DFT results

| compound | system | theory | remark | defect-induced shift of the same atom's O K-edge onset [eV] | E_centroid(with defect) − E_centroid(without defect) for the same atom's O K-edge absorption [eV] |
|---|---|---|---|---|---|
| amorphous InGaZnO4 with a low mass density of 5.53 g cm⁻³ | O atom (of a hydroxyl; neighbours Ga at 1.87 Å (which has 4 O), In at 2.22 Å (6 O); H at 0.980 Å; 0.98 Å from the defect) at interstitial H (charge +1; as a hydroxyl; nearest metals Ga at 2.4 Å, In at 2.7 Å, Ga at 2.8 Å, Zn at 2.9 Å and Ga at 2.9 Å) | LAK with a full core hole on r2SCAN geometries | such values missed their lab check; a learned potential made the glass | 1.80 | 0.71 |